Computed values

At the PBEsol level, Al_Hf in the TiN(001)/m-HfO₂(010)/TiN(001) stack with 3.7 excess O per nm² (3.3 Å from the electrode's outer plane at interface 1, in the monoclinic HfO2, at a site bonded to 6 O, 9.4×10¹³ per cm²) (remark: one site in one model) shows a number of Bader electrons that the electrode gains from the defect of -0.35 and a Bader charge of the Al atom of 2.54 e.
At the PBE0-D3(BJ) level, gaseous LaCp2(NHMe) shows a shortest La-C distance (centre to ligand) of 2.797 Å, a longest La-C distance (centre to ligand) of 2.826 Å, a La-N distance (centre to ligand) of 2.260 Å, an intrinsic atomic orbital charge on the central La of 1.15 e and a Bader charge on the central La of 1.93 e.
At the r2SCAN level, brittle cleavage along a (111) sheet of Ge solutes occupying Rh lattice sites in Rh (Fm3̄m) (4.0 Ge per nm² or 1 per 4 primitive cells of the plane, neutral cell, cut between atomic planes 2.19 Å apart) shows a traction (at a rigid opening of 0.25 Å) of 26.7 GPa, a traction (at a rigid opening of 0.45 Å) of 31.0 GPa, a traction (at a rigid opening of 0.65 Å) of 28.9 GPa, a traction (at a rigid opening of 0.9 Å) of 23.5 GPa, a traction (at a rigid opening of 1.4 Å) of 13.2 GPa and a traction (at a rigid opening of 2.2 Å) of 4.37 GPa.
According to LDA, rutile TiO2 with 2 Al for Ti and 1 O vacancy in 8 formula units (one quasi-random cell, stress-free) (remark: not checked against measurements) has an energy relative to 0.75 rutile TiO2 + 0.125 corundum Al2O3 of 242.4 meV per formula unit.
At the PBEsol level, randomly distributed H interstitials in NiSi (Pnma) (3.1 per 100 lattice sites) shows a root-mean-square displacement of the atoms from their lattice sites of 0.04 Å, a largest principal strain against the perfect crystal at equal volume (in any cell, uncertain by up to 2 points) of 1.8 %, a mean number of Si neighbors of an interstitial of 2 and a mean number of Ni neighbors of an interstitial of 3.
According to CCSD(T)//ωB97X-D3(BJ), the gas-phase ion-pair formation e⁻ + TMDSO → (CH3)2SiHOSi(CH3)2⁺ + H⁻ + e⁻ (parent molecule: 1,1,3,3-tetramethyldisiloxane) (remark: not checked against measurements) has a thermochemical threshold energy at 0 K of 9.18 eV.
According to r2SCAN+rVV10, Zn/W co-doped zinc-blende AlN (25% Zn and 8.33% W, as fractions of cation sites) (stress-free, one quasi-random Al32Zn12W4N48 cell) has an effective coordination number of N of 3.8 and a mean bond length of N of 1.910 Å.
At the r2SCAN+rVV10 level, the reaction Si2H6(g) → Si2H5* + H* (dissociative adsorption) at the two atoms of one dimer (bare Si and bare Si) on clean Si(001)-(2×1) with a single subsurface Sb dopant atom just under the site (2.36 nm² cell) shows a length of the new Si-Si bond in the product of 2.34 Å and a length of the new H-Si bond in the product of 1.49 Å.
At the r2SCAN-D4//ωB97X-D3(BJ) level, the product complex for the gas-phase ligand-exchange reaction WCl₅ + SiH(CH₃)₃ → WHCl₄ + SiCl(CH₃)₃ (doublet) (remark: not checked against measurements; strong spin-orbit coupling is left out) shows an enthalpy at 298 K relative to the separated reactants of -49.5 kJ/mol.
According to r2SCAN, wurtzite ZnS with 16.7% Ca on the cation sublattice (stress-free, one quasi-random Zn40Ca8S48 cell) (remark: not checked against measurements) has a static permittivity perpendicular to c (at fixed strain) of 8.41, a static permittivity along c (at fixed strain) of 9.48, an optical permittivity perpendicular to c of 5.08 and an optical permittivity along c of 5.16.
At the r2SCAN on r2SCAN+rVV10 geometries level, a surface Ru atom (bonded to 2 H and 9 Ru, and to 2 C of the adsorbate; 0.3 Å above the adsorbate-free surface's top heavy atom) beside intact adsorbed 3-hexyne on Ru(0001) surface with a monolayer of hydrogen adsorbed at fcc hollow sites (coverage 0.99 per nm²) (remark: at best metastable, as a reacted form is lower; a bond of the surface opens) shows a Bader charge of Ru (ground state) of 0.24 e and a Bader charge of Ru (with the core hole, counting its charge) of -0.08 e.
According to HSE06//r2SCAN+rVV10, initially bare α-quartz SiO2(0001), closed by siloxane bridges, after adsorbing 4.9 HCl per nm² (1.44 nm² cell) (remark: a rebuilt layer, which a real surface needn't reach) has a shift of the vacuum level from the unmodified surface (against the potential deep in the slab) of -0.69 eV.
At the r2SCAN level, an O atom (bonded to 3 In; 3.14 Å from the defect) at interstitial H (charge -1; as H on metal; nearest metals Zn at 1.6 Å, In at 1.8 Å, In at 3.0 Å, Ga at 3.2 Å and In at 3.2 Å) in amorphous In-Ga-Zn oxide (In:Ga:Zn = 4:1:1) (remark: such values missed their lab check; a learned potential made the glass; usually not the lowest form at this charge) shows a quadrupole coupling C_Q of ¹⁷O of 4.44 MHz and a field-gradient asymmetry η of 0.28.
At the r2SCAN+rVV10 level, the reaction AsH3(g) + H* → AsH2* + H2(g) (exchange with a surface group; the two bonds swap partners) at a surface Si atom at a step's edge on H-terminated Si(001)-(2×1) with nonrebonded SB steps (4.73 nm² cell) shows a length of the new As-Si bond in the product of 2.40 Å.
At the RPBE + harmonic transition-state theory on rescaled r2SCAN geometries and vibrations level, diffusion of interstitial N in Mo (Im3̄m) (under 1 bar each of NH3 and H2, as if the solution stayed dilute and no compound formed) (remark: the same calculation in r2SCAN missed its lab check on diffusivities) shows a log10 of the permeability in atoms/(m s) (100 °C) of -6.0, a log10 of the permeability in atoms/(m s) (400 °C) of 7.3 and a log10 of the permeability in atoms/(m s) (800 °C) of 13.6.
According to r2SCAN, a C dangling bond (backed by three Si) with added H near the interface of SiO2 on the polar faces of 4H-SiC (0.9 Å into the 4H-SiC from interface 2, the C face, (000-1), of 4H-SiC against SiO2) (remark: one site in one model; a lower structure may be missing; the same calculation in HSE06 missed its lab check) has a binding energy (positive if bound) relative to interstitial H 7.0 Å into the 4H-SiC (Fermi level at the VBM of 4H-SiC) of 2.94 eV, a binding energy (positive if bound) relative to interstitial H 7.0 Å into the 4H-SiC (Fermi level at mid-gap of 4H-SiC) of 4.24 eV and a binding energy (positive if bound) relative to interstitial H 7.0 Å into the 4H-SiC (Fermi level at the CBM of 4H-SiC) of 2.01 eV.
According to r2SCAN with semicore states, an O atom (bonded to 2 In and 1 Zn at 1.89 to 2.10 Å) in amorphous In-Ga-Zn oxide (In:Ga:Zn = 4:2:3) (defect-free, quenched sample 1) (remark: such values missed their lab check; a learned potential made the glass) has a quadrupole coupling C_Q of ¹⁷O of 6.14 MHz.
According to TASK on r2SCAN geometries, crystalline InGaZnO₄ (R3m) at a substitutional Si doping level of 1.4×10²¹/cm³ (In-site fraction 11.1%) (crystal with Ga and Zn in separate layers, periodic array of neutral dopants, at the undoped r2SCAN lattice, no spin-orbit coupling) (remark: not checked against measurements) has a computed band gap of the undoped host of 2.672 eV.
According to one-shot HSE06 on r2SCAN+rVV10 orbitals and geometries, a substrate-free ZrO₂ film 5 cation layers thick, cut parallel to the (111) plane of the monoclinic P21/c crystal (with 2 H2O taken up on each face per 49 Å² cell) (remark: not checked against measurements) has an energy relative to the bulk monoclinic (P21/c) phase and free H2O at 0 K of 109.4 meV per cation.
At the HSE06-D3(BJ) on r2SCAN+rVV10 geometries level, bilayer MoSe₂ (0° twist, sliding from AbA BcB to AbA CaC) (under a vertical pressure of 8 GPa, sites lettered from the bottom, anions in capitals) (remark: not checked against measurements) shows a change in the electrostatic potential step (vacuum above minus below) of 253.0 mV and a switchable 2D polarization (half the magnitude of the change in the vertical dipole per area) of 1.120 pC/m.
At the r2SCAN + transition-state theory with r2SCAN vibrations level, CuAl₂ (I4/mcm) (stoichiometric crystal) (remark: this method missed its lab check on diffusion in compounds; a lower path may exist) shows a Arrhenius activation energy at 300 °C of the net-transport (not tracer) diffusivity of Al (in the basal plane) of 1.78 eV, a log10 of the net-transport (not tracer) diffusivity of Al in cm²/s at 100 °C (in the basal plane) of -25.6, a log10 of the net-transport (not tracer) diffusivity of Al in cm²/s at 300 °C (in the basal plane) of -17.2, a log10 of the net-transport (not tracer) diffusivity of Al in cm²/s at 400 °C (in the basal plane) of -14.9, a prefactor of the net-transport (not tracer) diffusivity of Al (in the basal plane) of 0.02 cm²/s and an activation volume of the net-transport (not tracer) diffusivity of Al (in the basal plane) of 1.02 atomic volumes.
According to RPBE + dilute-defect thermodynamics, TiSi (Pnma) (0.2 at.% excess Si) (remark: the same calculation in r2SCAN missed its lab check on diffusion in compounds) has an effective activation energy at 300 °C of diffusion by the Si vacancy, formation plus migration (along b) of 4.39 eV, an effective activation energy at 300 °C of diffusion by the Ti vacancy, formation plus migration (along b) of 3.31 eV, an effective activation energy at 300 °C of diffusion by the Ti antisite-vacancy pair, formation plus migration (along b) of 10.68 eV, an effective activation energy at 300 °C of diffusion by the divacancy, formation plus migration (along b) of 4.69 eV and an effective activation energy at 300 °C of diffusion by the Si interstitial, formation plus migration (along b) of 3.87 eV.
At the r2SCAN-D4/SMD//B3LYP-D4 level, the aqueous-phase hydrolysis of the Si-O linkage by H₃O⁺ in the SiF₃-OSi(OH)₂F cluster representing SiO₂ (3 further explicit waters, etchant at 1 mol/L, associative path) (remark: this method missed its lab check; probably too high, as the hydronium must stay beside the bond) shows a Gibbs energy of the reactant complex relative to the separated reactants (25 °C) of 26.7 kJ/mol, a Gibbs energy of the first transition state relative to the separated reactants (Si-O forms and H transfer, 25 °C) of 48.8 kJ/mol, a Gibbs energy of the first intermediate relative to the separated reactants (adduct, 25 °C) of 36.6 kJ/mol, a Gibbs energy of the second transition state relative to the separated reactants (2 H transfers, 25 °C) of 47.0 kJ/mol, a Gibbs energy of the second intermediate relative to the separated reactants (adduct, 25 °C) of 47.2 kJ/mol and a Gibbs energy of the third intermediate relative to the separated reactants (adduct, 25 °C) of 59.7 kJ/mol.
According to r2SCAN+rVV10, initially clean Ge(100)-p(2×2) with buckled dimers after adsorption of 3.1 HBr molecules per nm² (1.28 nm² cell) (remark: this method missed its lab check on level shifts) has a highest occupied level of the slab's upper half (relative to vacuum) of -5.83 eV and a lowest unoccupied level of the slab's upper half (relative to vacuum) of -4.43 eV.